DFT results

According to r2SCAN+rVV10, BaSn2Bi3 (space group Pmmn) has a CIELAB lightness of 81, a CIELAB a* of -1, a color parameter b* of -1 and a chroma C* of 1.